According to optB88-vdW on rev-vdW-DF2 geometries, an ordered monolayer of the carboxylic acid C13H26O2 (R-COOH → RCOO* + H*, R = dodecyl, H* on a surface anion) on unmodified AlN (10-10) surface (coverage 3.24 molecules nm⁻², 1 per surface cell) (remark: not checked against measurements) has a grafting energy per molecule from the vapour onto the ungrafted surface (favourable when negative) of -5.94 eV.
According to HSE06, As on Zn's site in Zn4SeS3 [P-43m] (an ordered alloy) has a FWHM at room temperature of the luminescence from hole capture by a centre of charge 0 of 0.48 eV.
According to HSE06, the Co_Zr defect in monoclinic zirconia [P21/c] (charge +1, spin 2, about C1 symmetry, nucleus: O with 1 Co at 2.19 Å and 2 Zr at 2.25 to 2.28 Å, 2.19 Å from the atom with the most spin) (remark: a lower, rearranged state exists; the ground state is unsure) has a PAW-sphere p spin population of the atom of 0.765 electrons.
At the LAK on r2SCAN geometries level, an O atom (bonded to 3 In and 1 Ga; 3.63 Å from the defect) at interstitial H (charge -1; as H on metal; nearest metals In at 1.9 Å, In at 2.0 Å, In at 2.3 Å, Ga at 3.2 Å and In at 3.3 Å) in amorphous In-Ga oxide (In:Ga = 2:1) (remark: such values missed their lab check; a learned potential made the glass; usually not the lowest form at this charge) shows a ¹⁷O quadrupolar coupling constant C_Q of 2.12 MHz.
According to binary-encounter-Bethe (BEB) theory on Hartree-Fock orbitals with an ωB97M-V threshold, gaseous FeBr2(CO)4 (name: dibromotetracarbonyliron) (remark: not checked against measurements) has a total electron-impact ionization cross section at 10 eV of 0.0858 Å², a total electron-impact ionization cross section at 12 eV of 1.09 Å², a total electron-impact ionization cross section at 15 eV of 3.57 Å², a total electron-impact ionization cross section at 20 eV of 7.06 Å² and a total electron-impact ionization cross section at 30 eV of 13.2 Å².
At the HSE06 level, an As vacancy near the interface of HfO2 on GaAs(110) (3.1 Å into the GaAs from interface 1, the upper (110) face of GaAs against HfO2, at a site bonded to 4 Ga) (remark: one site in one model; the defect moves or rebonds away from this site; this method missed its lab check) shows a trap energy ET − EV for the +1/-1 transition, with respect to the GaAs valence band of 0.59 eV, a trap level (+1/-1) below EC of GaAs of 0.66 eV, a (+1/-1) charge transition level above the a-HfO2 VBM of 4.04 eV and a depth of the (+1/-1) defect level below the conduction band edge of amorphous HfO2 of 1.52 eV.
At the LAK on r2SCAN geometries level, a Ga atom (bonded to 4 O; 3.33 Å from the defect) at interstitial H (charge -1; as a hydroxyl; nearest metals Zn at 2.3 Å, Ga at 2.6 Å, In at 2.7 Å, In at 2.7 Å and In at 2.8 Å) in amorphous mixed oxide of indium, gallium and zinc in the atomic proportions 1:2:1 (remark: such values missed their lab check; a learned potential made the glass; metals trap two of the electrons, and in HSE06 such forms are almost never as stable as charge +1; includes a lasting rearrangement of the glass; the sign means little, as η is near 1) shows a ⁷¹Ga C_Q of 16.4 MHz.
According to PBEsol, a single Na adatom on Pd(100) has a shortest interatomic distance to Pd at the top of the lowest hopping barrier of 2.78 angstrom, a Δz from the clean surface's topmost atom, at the saddle point of the hop with the lowest activation energy of 2.36 angstrom, a Bader charge at the transition state for the most favourable hop of 0.83 e and a magnitude of the adatom's Hirshfeld spin moment at the transition state of the lowest-barrier hop of 0.00 Bohr magnetons.
At the HSE06 level, the (Be_B–C_N) defect complex in BN (boron nitride) [F-43m] (charge -1, spin 1/2, about C3v symmetry, nucleus: B with 1 C at 1.55 Å and 3 N at 1.57 to 1.59 Å, 1.55 Å from the atom with the most spin, mean of 3 alike) shows a ¹¹B nuclear quadrupole coupling eQV_zz/h of -1.53 MHz, a quadrupolar asymmetry parameter ηQ of 0.18, a Voronoi spin population of the atom of 0.006 electrons, a Ns↑ − Ns↓ in the atom's PAW sphere of -0.003 electrons and a PAW-sphere p spin population of the atom of -0.007 electrons.
According to rev-vdW-DF2, the band of the Si-O stretch of OH bonded to Si (mixed with the bend of OH bonded to Si; motion of the slab's own bonds; 9 modes per cell) at the reacting site after the step O-H* + HfCl4 → O-HfCl3* + HCl on (0001) face of 4H-SiC with each surface silicon capped by a single OH group (cell area 1.0 nm²) (remark: an idealized termination; the product may have lower forms) has a harmonic vibrational frequency (intensity-weighted average) of 858 cm⁻¹.
At the DD-PBE0 + transition-state theory with r2SCAN prefactors level, interstitial H in non-crystalline SnO2 (realization no. 5 of the 156-atom cell) (remark: a learned potential made the glass; the activation energy is too high, to judge by measurements on In-Ga-Zn oxides) shows a defect diffusivity at 100 °C in charge state +1, as log10(D in cm²/s) of -16.1, a defect diffusivity at 200 °C in charge state +1, as log10(D in cm²/s) of -13.0, a defect diffusivity at 300 °C in charge state +1, as log10(D in cm²/s) of -11.0 and a defect diffusivity at 400 °C in charge state +1, as log10(D in cm²/s) of -9.6.
At the r2SCAN+rVV10 level, a freestanding (101)-oriented Hf0.5Zr0.5O2 thin film 8 cation layers thick, cut from the ferroelectric orthorhombic Pca2_1 phase (polar axis along c, alternating Hf/Zr layers, 3 F⁻ added to the positive face and 3 F substituted for O on the negative face per 1×2 cell (74 Å²)) (remark: not checked against measurements; the bare film is only metastable) shows a change in ionization potential relative to the bare film (from the bulk VBM, averaged over both surfaces) of 0.78 eV.
According to optB88-vdW on rev-vdW-DF2 geometries, an ordered monolayer of the carboxylic acid C11H5F17O2 (R-COOH → RCOO* + ½ H2, R = 1H,1H,2H,2H-perfluorodecyl) on clean Al(111) (coverage 3.63 molecules nm⁻², 1 per surface cell) (remark: not checked against measurements; a thicker slab binds a little more weakly) has a grafting energy per molecule from the vapour onto the ungrafted surface (favourable when negative) of -3.06 eV.
According to r²SCAN, an In atom (neighbours O at 2.04, 2.09, 2.15 and 2.38 Å; H at 1.80 Å; nearest metal In at 3.29 Å; 1.68 Å from the defect) at an O vacancy holding one H (charge +1; as H on metal; the missing O was bonded to 3 In; nearest metals In at 1.7 Å, In at 2.0 Å, In at 3.3 Å, Zn at 3.5 Å and In at 3.6 Å) in amorphous In-Zn-O with In:Zn = 2:1 (remark: such values missed their lab check, which had only other elements; a learned potential made the glass; includes a lasting rearrangement of the glass) has a C_Q(¹¹⁵In) of -176 MHz and a ηQ of 0.26.
At the optB88-vdW//rev-vdW-DF2 level, the HCOOH* → HCOO* + H* step on an Ru(0001) slab with 1.9 chd per nm² already adsorbed (1.59 nm² cell, chd: 1,3-cyclohexadiene) (remark: the same calculation in rev-vdW-DF2 missed its lab check on clean surfaces' barriers) shows a barrier height from the adsorbed reactant to the transition state of 0.20 eV and an activation energy of the reverse reaction from the separately adsorbed products of 1.26 eV.
At the RPBE-D3//r2SCAN+rVV10 level, SiHMe3 adsorbed on amorphous HfO2 with 6.7 F per nm² (coverage 0.84 per nm², intact) (remark: not checked against measurements; one small patch, and a learned potential made the glass; the surface is metastable, as it has a lower form) shows an adsorbate binding energy Eb (more negative = stronger binding) of -0.84 eV.
According to r²SCAN, N on O's site near the interface of amorphous HfO2 on amorphous InGaZn4O7 (2.9 Å into the amorphous InGaZn4O7 from interface 2, at a site bonded to 1 Ga + 3 Zn, Fermi level at the VBM of amorphous InGaZn4O7, against N2 molecules and O2 molecules) (remark: one site in one model; includes a wider rearrangement of the stack; not converged with the cell's size; its depth differs with its charge; not checked against measurements) has a formation energy of the defect with charge q = +5 of -0.54 eV, a formation energy of the defect with charge q = +4 of -0.38 eV, a formation energy of the defect with charge q = +3 of 0.81 eV, a formation energy of the defect with charge q = +2 of 2.26 eV and a formation energy of the defect with charge q = +1 of 3.37 eV.
At the HSE06 on r2SCAN geometries level, a Ga atom (bonded to 4 O at 1.79 to 1.90 Å) in amorphous Ga-Zn-O with Ga:Zn = 2:1 (quenched sample no. 4, free of defects) (remark: such values missed their lab check; a learned potential made the glass) shows a ⁷¹Ga C_Q of -24.4 MHz.
According to r²SCAN, Ag interstitial migration in IrO2 (iridium oxide) [P42/mnm] (remark: a structure wasn't relaxed in its final electronic state) has a Bader charge of Ag in the lowest-energy configuration of 0.71 e, an Ag magnetic moment in the lowest-energy configuration of 0 Bohr magnetons, a defect-induced volume change upon relaxation, lowest-energy state of 13.0 Å^3, a d_min(Ag-O) in the lowest-energy configuration of 2.16 angstrom and a d_min(Ag-Ir) in the lowest-energy configuration of 2.53 angstrom.
At the PBE0-D3(BJ)/SMD//B3LYP-D4 with 12 explicit outer waters level, the aqueous equilibrium [Au(C2HO4)(H2O)3]²⁺ ⇌ [Au(C2O4)(H2O)2]⁺ + H2O + H⁺ (ligand, in any protonation state: oxalate) (remark: the same calculation in ωB97M-V/SMD missed its lab check; the method's mean absolute error on like measurements is 2.2 log units; a species may have a lower form) shows a pKa value at 25 °C of -7.6.
At the r2SCAN+rVV10 level, TaCl5/TiN(111) (Ti-terminated, clean) (coverage 1.08 per nm², reacted: split into TaCl3 (on Ti) and 2 × Cl (on Ti), 2 Ta-Cl bonds opened) (remark: this method missed its lab check; the slab's magnetism is unchecked; the slab's magnetism is probably much exaggerated; other products may be lower) shows a reactive adsorption energy relative to the gas-phase molecule (negative = exothermic) of -7.75 eV.
At the r2SCAN+rVV10 level, the removal of one surface atom as Ge(g) on Ge(100)-(2×1) + 1 H per dimer atom + 3.1 O/nm² (1.28 nm² surface cell) (remark: not checked against measurements; a rebuilt layer, which a real surface needn't reach; an upper bound) shows an energy of removal at the most favourable site found, using surface ligands where any are needed of 4.68 eV.
At the r²SCAN level, a Ge dangling bond (backed by two Ge and one Si) with added Cl near the interface of SiO2 on relaxed Si0.25Ge0.75(001) (0.5 Å into the Si0.25Ge0.75 from interface 2) (remark: one site in one model; the site was built around H, so may be tight; a lower structure may be missing; not checked against measurements) shows a passivation energy referenced to molecular Cl2 (negative = exothermic, EF at mid-gap of Si0.25Ge0.75) of -1.71 eV and a passivation reaction energy (negative if exothermic) from HCl, releasing 1/2 H2, Fermi level at mid-gap of Si0.25Ge0.75 of -0.74 eV.
According to harmonic transition-state theory on rev-vdW-DF2, the surface dissociation step Hf(NH2)Br3* + * → Hf(NH2)Br2* + Br* on Hf/N-terminated HfN(100) (remark: this method missed its lab check on barriers) has a log10(kf/s⁻¹) at 200 °C of 3.0, a log10(kf/s⁻¹) at 300 °C of 4.7, a log10(kf/s⁻¹) at 400 °C of 5.9 and a log10 of the reverse reaction rate per site in s⁻¹ at unit coverages and 300 °C of 10.3.